First-principles data

Calculations on a hexagonal wurtzite Ga0.67Sc0.33N(0001) slab between the Al-terminated (001) surfaces of two IrAl electrodes shorted together (8 cation planes thick, ordered alloy with zigzag chains of the rarer cation, CsCl-type IrAl strained to fit the film, abrupt single-domain model, at the interface that the polarization points away from) with r²SCAN+rVV10 (remark: not checked against measurements) yield an areal density of contacts from the film's Ga to the electrode's Al of 4.7 per nm², a shortest length of contacts from the film's Ga to the electrode's Al of 2.86 Å and a mean length of contacts from the film's Ga to the electrode's Al of 2.89 Å.